Formula & Symmetry & Case & Functional & Result \\
\hline
Ru (ruthenium) & P6$_3$/mmc & Ta_Ru-N_i pair, 4.29 Å pair in a 96-site cell, 1 host atom common to both first shells, N–Ru coordination number 6 & DFT (r2SCAN) & relaxation volume difference ΔΩ$_{rel}$ (pair minus sum of isolated defects) 0.0 Å^3; largest shift in position of any host atom 0.14 angstrom; Ta Bader charge 1.36 e; d$_{min}$(Ta-Ru) 2.65 angstrom; distance of the tantalum atom from its nominal lattice position 0.01 angstrom; N Bader charge -1.09 e \\
Mo (molybdenum) & Im-3m & Si_Mo-H_i pair, cell with 108 lattice sites, defect–defect distance 1.83 Å, 2 bridging host atoms, H 3-fold coordinated to Mo & DFT (r2SCAN) & relaxation volume difference ΔΩ$_{rel}$ (pair minus sum of isolated defects) -0.3 Å^3; largest shift in position of any host atom 0.07 angstrom; Si Bader charge -0.29 e; d$_{min}$(Si-Mo) 2.61 angstrom; distance of the silicon atom from its nominal lattice position 0.22 angstrom; H Bader charge -0.57 e \\